Simulation summary

1. pyridine(ads) on the bare (100) facet of Ni, molecular adsorption, coverage 1.04 nm⁻²: rev-vdW-DF2 shortest bond from adsorbate N to surface Ni 1.91 angstrom